O2SZn3 in Imm2, #44, P = 3 GPa by PBEsol (remark: doubtful) -> hole effective mass mh* harmonically averaged over directions 0.272 m0
KLaO6Ti2 in Amm2, #38 by PBEsol (remark: doubtful) -> hole effective mass mh* harmonically averaged over directions 1.186 m0
BaIn2P2 in P6_3/mmc, #194 by PBE (remark: doubtful: the gap is so narrow that the bands may be inverted) -> hole effective mass mh* harmonically averaged over directions 0.072 m0
AlAs2B in Pmm2, #25 by rSCAN -> hole effective mass mh* harmonically averaged over directions 0.487 m0